DFT results

O vacancy with Mg in place of Hf beside it near the interface of monoclinic HfO2(001) on amorphous SiO2, z = 0.2 Å into m-HfO<sub>2</sub>, with z = 0 at interface 1 by r2SCAN (remark: one site in one model; a metastable level in HSE06; the same calculation in HSE06 missed its lab check) => Fermi level above the monoclinic HfO<sub>2</sub> VBM at which charge states -1 and -2 have equal formation energy 3.07 eV